DFT results

hcp In by r2SCAN meta-GGA -> lowest optical phonon at the zone centre (negative if imaginary) 33.32 cm⁻¹